We ran transition-state theory on rev-vdW-DF2//r2SCAN+rVV10 on the reaction BuPO3H2 → O2P(OH)Bu* + H* (by O-H scission; BuPO3H2 = butylphosphonic acid) on OH-terminated a-WO3 (4.1 OH/nm²) as a model for tungsten native oxide (at a gas pressure of 10 Pa, in a 1.46 nm² simulation cell) (remark: this method missed its lab check on sticking probabilities; a lower path may exist; one patch of a glass that a learned potential made; with estimated vibrations) and found that its log10[k(250 °C)/s⁻¹] for the adsorbed precursor state reacting is 7.2.

When Re_{Ga} in wurtzite GaN is calculated with hybrid DFT (HSE06), the nearest-neighbor Re-N distance (charge state +1) is 1.91 Å, the off-center distance of the Re dopant, charge state +1 is 0.17 Å, the nearest-neighbor Re-N distance (charge state 0) is 1.98 Å and the off-center distance of the Re dopant, charge state 0 is 0.22 Å.

We ran r2SCAN ΔSCF on r2SCAN+rVV10 geometries on a surface Mo atom (bonded to 10 Mo, and to N of the adsorbate; 0.1 Å above the adsorbate-free surface's top heavy atom) beside intact adsorbed SiMe3(NEt2) on clean Mo(110) (surface coverage 0.89 nm⁻²) (remark: its lab check passed, but had no case like this) and found that its Mo 3d5/2 binding energy (referenced to the Fermi level, calibrated to one measured line) is 227.79 eV, its ΔE_B(Mo 3d5/2) relative to the substrate line is -0.11 eV, its Mo 3d5/2 CLS in the initial-state approximation, relative to the substrate peak is 0.06 eV and its Mo 3d5/2 core-level shift from the substrate line (final-state part only) is -0.17 eV.

We ran DFT-PBEsol on the Σ79 (10 7 3)[-111] symmetric tilt grain boundary in fcc Cu (remark: the same calculation in r2SCAN missed its lab check) and found that its specific grain boundary energy is 1.024 J m-2.

When the isolated neutral Zr–Lu diatomic system (b = 0 trajectory on the lowest electronic state found, as a function of relative translational energy) is calculated with scalar-relativistic MP2 (remark: not checked against measurements; less sure, as one determinant describes the pair poorly), the classical turning point at 1 eV is 1.905 Å and the classical turning point at 3 eV is 1.819 Å.

We ran RPBE on r2SCAN+rVV10 geometries on Ta adatom on free-standing 1H-WSe2 monolayer with a WSe_3 vacancy cut from the upper face, one W removed with three of its Se neighbours (remark: not checked against measurements; leaving the opening costs more; this method shows no barrier at that structure) and found that its top-to-bottom penetration barrier (E_b) from the as-landed adsorbed state is -0.04 eV.

We ran LAK on r2SCAN geometries on an In atom (bonded to 6 O; 2.85 Å from the defect) at interstitial H (charge -1; as a hydroxyl; nearest metals In at 2.6 Å, Zn at 2.6 Å, In at 2.7 Å, Zn at 2.7 Å and In at 2.8 Å) in amorphous In-Ga-Zn-O (In:Ga:Zn = 5:1:6) (remark: such values missed their lab check, which had only other elements; a learned potential made the glass; the structure isn't a minimum in HSE06; it may ionize in a larger cell; metals trap two of the electrons, and in HSE06 such forms are almost never as stable as charge +1) and found that its C_Q(¹¹⁵In) is -188 MHz.

We ran PBEsol + Boltzmann transport on Si-terminated C54 TiSi2(011) with a flat, clean surface (cut with its top layer 0.96 Å above the next (Ti) layer, primitive surface cell, with a the shortest axis and c the longest) (remark: the same calculation in r2SCAN missed its lab check on pure metals) and found that its non-specularity 1 − p of electron scattering (0 if specular) is 0.333, its resistivity size-effect coefficient per surface, Δρ × t, thick-film limit, average over current directions is 8.08 μΩ cm nm, its dρ/d(1/t) per surface in the thick-film limit, J ∥ [100] is 5.37 μΩ cm nm, its dρ/d(1/t) per surface in the thick-film limit, J ∥ [01-1] is 10.78 μΩ cm nm, its 1 - p, unrelaxed (0 for a specular surface) is 0.296 and its surface-scattering contribution to the resistivity–thickness product per surface, thick-film limit, for fully diffuse scattering (p = 0) is 24.25 μΩ cm nm.

When C_{i} in BN (space group F-43m) is calculated with DD-RSH-CAM (remark: a lower state may be missing; this method missed its lab check on levels), the emission FWHM at 300 K for electron capture in charge state +1 is 0.72 eV.

We ran DFT (r2SCAN) on P42/nmc tetragonal HfO2, Zn on 9.38% of cation sites, compensating O vacancies on 4.69% of O sites (zero pressure, one Hf29Zn3O61 SQS) (remark: the same calculation in r2SCAN+rVV10 missed its lab check; the tetragonal cell is distorted, and is tetragonal only on average) and found that its energy relative to the polar orthorhombic Pca2_1 phase is -29.5 meV per formula unit.

When SiH4 adsorbed on the clean RuO2(110) surface (molecular adsorption, coverage 0.85 nm⁻²) is calculated with vdW-DF2 (remark: at best metastable, as a reacted form is lower in r2SCAN+rVV10), the closest bonding distance of adsorbate H to surface Ru is 1.79 Å.

When Hf0.5Zr0.5O2 (polar orthorhombic Pca2₁) doped with La on 6.25% of the cation sublattice and charge-balanced by vacancies on 1.56% of O sites (ε = -2% (biaxial), (001) film, Hf15Zr15La2O63 SQS supercell, uniform P reversal, spacer and polar layers trading places) is calculated with r2SCAN+rVV10, the transition-state cell volume normalised by the number of cation sites is 33.25 Å³ and the theoretical electronic band gap (at the transition state) is 4.03 eV.

When the reaction O-H* + Mo(PhEt)2 → O-Mo(PhEt)(PhEt·H)* (Mo(PhEt)2 = bis(ethylbenzene)molybdenum) at a full inhibitor layer of trimethoxy(propyl)silane (bound by Si(nPr)(OMe)3 + H* → SiC5H13O2* + CH4O; 2.8 per nm²), less one molecule per cell, on amorphous SiO2 with 4.1 OH per nm² (1.45 nm² cell, gas at 10 Pa) is calculated with transition-state theory on optB88-vdW//r2SCAN+rVV10 (remark: not checked against measurements; a spectator ligand has slipped on or left its metal; an unconfirmed saddle; one patch of a glass that a learned potential made; the slab has a lower form; with estimated vibrations), the log k_b (base 10, backward reaction, s⁻¹) at 250 °C is 8.8.

We ran ωB97M-V//ωB97X-D3(BJ) on gaseous Ru(MeCp)2 (name: bis(methylcyclopentadienyl)ruthenium) and found that its vertical ionization potential is 7.12 eV.

When interstitial H near the interface of pseudomorphic Si0.5Ge0.5 on Si(001) (4.2-Å depth in Si0.5Ge0.5 relative to interface 1, 2 Si first neighbours at q = +1 versus 1 at q = -1) is calculated with DFT (r2SCAN) (remark: one site in one model; shallow levels aren't counted), the stable defect charge at E_F − E_V = 0, with E_V that of Si0.5Ge0.5 is 1 e and the equilibrium charge state with E_F at the conduction band edge of Si0.5Ge0.5 is -1 e.

We ran LAK on r2SCAN geometries on a Zn atom (bonded to 3 O and 1 H; to 4 O without the defect; 1.75 Å from the defect) at an O vacancy holding one H (charge -1; as H on metal; the missing O was bonded to 1 In and 3 Zn; nearest metals Zn at 1.7 Å, Zn at 1.9 Å, Zn at 2.6 Å, In at 3.1 Å and Ga at 3.3 Å) in non-crystalline InGaZnO4 (remark: such values missed their lab check; a learned potential made the glass; metals trap two of the electrons, and in HSE06 such forms are almost never as stable as charge +1) and found that its nuclear quadrupole coupling constant C_Q of ⁶⁷Zn is 24.1 MHz.

When the isolated neutral H–Co diatomic system (lowest electronic state found, classical scattering, repulsive part of the potential, vs. center-of-mass energy) is calculated with scalar-relativistic PBE0 (remark: not checked against measurements), the momentum-transport cross section for collisions at 100 eV is 0.725 Å², the momentum-transport cross section for collisions at 300 eV is 0.344 Å², the momentum-transport cross section for collisions at 1000 eV is 0.122 Å² and the momentum-transport cross section for collisions at 3000 eV is 0.0358 Å².

We ran rev-vdW-DF2 on substitutional Fe on the Mo site next to S vacancy in freestanding 2H-MoS2 monolayer (remark: not checked against measurements) and found that its formation energy when neutral (from bcc Fe, bcc Mo and α-S) is 4.41 eV.

We ran DFT (r2SCAN) on an O atom (bonded to 1 In, 1 Ga and 1 Zn; 2.90 Å from the defect) at an O vacancy (charge 0; the missing O was bonded to 1 Ga and 3 Zn; nearest metals Zn at 1.5 Å, Ga at 1.5 Å, Zn at 2.0 Å, Zn at 2.3 Å and Zn at 3.4 Å) in amorphous In-Ga-Zn-O (In:Ga:Zn = 1:3:6) (remark: such values missed their lab check; a learned potential made the glass) and found that its ¹⁷O NMR quadrupolar coupling parameter C_Q is 5.67 MHz and its η_Q is 0.46.

We ran hybrid DFT (HSE06) on C_{O} in ferroelectric orthorhombic HfO2 (charge +1, spin 1/2, on the O site with 4 Hf at a mean 2.18 Å, about C1 symmetry, nucleus: Hf with 6 O at 2.02 to 2.35 Å and 1 C at 2.51 Å, 2.51 Å from the atom with the most spin) (remark: the electron may be partly the host's own; the isotropic part lacks core polarization) and found that its ¹⁷⁷Hf principal hyperfine coupling constant (smallest in magnitude) is 21.5 MHz, its principal component of A(¹⁷⁷Hf) with the second-largest magnitude is 22.4 MHz and its largest-magnitude principal value of the ¹⁷⁷Hf hyperfine tensor is 42.8 MHz.

When an extra O atom in amorphous W2C (in one cell, at the most stable site, with nearby atoms W 2.04, W 2.07, W 2.09, W 2.10 Å away) is calculated with DFT (r2SCAN) (remark: a learned potential made the glass), the O vib. freq. (lowest of 3, fixed host) is 427 1/cm, the second-highest of the three vibrational frequencies of O in the frozen host is 580 1/cm and the oxygen vibrational wavenumber in the fixed host (highest of three modes) is 623 1/cm.

We ran TASK on Pt7Cu (space group Fm-3m) (remark: not checked against measurements) and found that its S_F, summed over both spins is 60.6 Å⁻², its mean Fermi velocity v_F is 5.77 ×10⁵ m/s and its Fermi-level DOS per atom is 1.20 states/(eV atom).

When perovskite BaTiO3 with 2 substitutional Y_Ba and 1 V_Ba in 8 formula units (lowest arrangement found, stress-free, space group P4mm, pseudocubic axes a ≤ b ≤ c, single domain at 0 K and fixed strain) is calculated with DFT (LDA) (remark: the same calculation in r2SCAN+rVV10 missed its lab check; functionals give different forms of the perovskite cell; the cell is polar, so this may be a frozen ferroelectric's response), the average static dielectric constant is 43.9, the static relative permittivity along the a axis is 56.4, the b-axis static dielectric constant is 56.4 and the c-axis static dielectric constant is 19.0.

We ran harmonic transition-state theory on rev-vdW-DF2 on loss of one Br atom from adsorbed Al(CH3)Br2 to the surface, forming Al(CH3)Br* and Br*, on Al-terminated Al3Ta(110) (remark: this method missed its lab check on barriers) and found that its log10 of the forward rate coefficient in s⁻¹ at 200 °C is 8.1, its log10 of the forward rate coefficient in s⁻¹ at 300 °C is 8.9, its log10 of the forward rate coefficient in s⁻¹ at 400 °C is 9.4, its log10 of the reverse rate coefficient in s⁻¹ per surface site at 300 °C, for unit coverages of the reacting species is 11.5 and its log10 γ at 300 °C, γ = reaction probability per gas-surface collision is 0.0.